Simulation summary

low-density non-crystalline InGaZnO4 (mass density 4.75 g/cm³), O atom (bonded to 1 In, 1 Ga and 1 Zn; 3.94 Å from the defect) at an O vacancy holding one H (charge +1; as H on metal; the missing O was bonded to 1 In, 2 Ga and 1 Zn; nearest metals Ga at 1.9 Å, Ga at 2.2 Å, In at 2.3 Å, Zn at 2.5 Å and Ga at 3.0 Å) / HSE06 on r2SCAN geometries (remark: such values missed their lab check; a learned potential made the glass) / ¹⁷O quadrupolar coupling constant C_Q: 6.52 MHz